First-principles data

Compound & Symmetry & Theory & Result \\
\hline
SrP2O6 & P2_1 & r2SCAN & m* of holes at 7° from the normal to (100) 41 m0; hole effective mass at 7° from the c axis 46 m0 \\
La6UO12 & R-3 & r2SCAN & hole eff. mass (ab plane) 4.2 m0; hole effective mass along c 29 m0 \\
Na2YMoF8 & P2/m & r²SCAN+U & effective mass of holes in the a direction 5.7 m0 \\
Na2HPO3 & P2_1/c & r2SCAN & hole effective mass along b 11 m0; hole effective mass mh* at 18° from [100] 14 m0; effective hole mass along a direction tilted 18° from the normal to the a–b plane 26 m0 \\
YSeBr & Pmmn & r²SCAN+rVV10 & effective mass of holes in the a direction 0.44 m0; hole effective mass along b 0.72 m0 \\
BiCmBr6 & C2 & r²SCAN+rVV10 & m* of holes at 9° from the normal to (100) 1.8 m0; hole effective mass at 9° from the c axis 2.8 m0; hole effective mass along b 3.4 m0 \\
AuTeCl7 & P-1 & r²SCAN+rVV10 & hole effective mass at 21° from [110] 1.3 m0; hole effective mass at 23° from the b axis 3.2 m0 \\
C17H13ClFNO3 & P-1 & r²SCAN+rVV10 & hole effective mass mh* at 18° from [100] 6.2 m0; hole effective mass at 18° from [011] 17 m0 \\
C2H6N4O4PRb & Fdd2 & r²SCAN+rVV10 & effective mass of holes in the a direction 15 m0; hole effective mass along c 18 m0; hole effective mass along b 26 m0 \\
NaEuSiO4 & Pnma & r2SCAN & hole effective mass along b 1.2 m0; effective mass of holes in the a direction 5.5 m0; hole effective mass along c 6.0 m0 \\
NiS6Br2 & P-1 & r²SCAN+rVV10 & hole effective mass mh* at 4° from [100] 1.4 m0; hole effective mass at 14° from [01−1] 10 m0; hole effective mass at 10° from [011] 11 m0 \\
h-BN-type MgO & - & r2SCAN & hole eff. mass (ab plane) 2.2 m0; hole effective mass along c 0.53 m0 \\
RbSn2BrCl4 & I4/mcm & r²SCAN+rVV10 & hole eff. mass (ab plane) 1.2 m0; hole effective mass along c 2.8 m0 \\
AcBiPa2O8 & Pmmm & r2SCAN & hole effective mass along b 0.55 m0; effective mass of holes in the a direction 1.2 m0; hole effective mass along c 1.4 m0 \\
HgGa2Se2S2 & C2 & r²SCAN+rVV10 & hole effective mass at 13° from the c axis 0.40 m0; hole effective mass along b 0.85 m0; m* of holes at 13° from the normal to (100) 0.95 m0 \\
BaMnO2Cl & Cmcm & r²SCAN+U & hole effective mass along c 1.9 m0; effective mass of holes in the a direction 10 m0 \\
K2LiNp3S8 & P1 & r²SCAN+rVV10 & m*h (∥ [110]) 3.0 m0; hole effective mass at 6° from [1−10] 3.8 m0; effective hole mass along a direction tilted 6° from the normal to the a–b plane 14 m0 \\
BaAg2SiTeSe3 & Cm & r²SCAN+rVV10 & effective hole mass along a direction tilted 15° from the normal to the a–b plane 0.32 m0; hole effective mass along b 0.38 m0; hole effective mass mh* at 15° from [100] 0.66 m0 \\
CsK2TlBr6 & R3 & r²SCAN+rVV10 & hole eff. mass (ab plane) 17 m0; hole effective mass along c 13 m0 \\
Na3InPa2Te6 & C2/m & r²SCAN+rVV10 & hole effective mass at 2° from the c axis 0.62 m0; hole effective mass along b 0.88 m0; m* of holes at 2° from the normal to (100) 9.5 m0 \\
RbPtIrO6 & P312 & r2SCAN & hole eff. mass (ab plane) 18 m0; hole effective mass along c 5.8 m0 \\
C13H12Cl2N4OS & P-1 & r²SCAN+rVV10 & hole effective mass at 26° from the normal to the ac plane 8.2 m0; hole effective mass mh* at 21° from [100] 20 m0; hole effective mass at 20° from [01−1] 25 m0 \\
C5H5BBrNO2 & P2_1/c & r²SCAN+rVV10 & hole effective mass along b 0.93 m0; hole effective mass at 2° from [10−1] 5.2 m0; m* of holes at 27° from the normal to (100) 11 m0 \\
CePH & P6_3/mmc & r2SCAN & hole eff. mass (ab plane) 1.6 m0; hole effective mass along c 0.63 m0 \\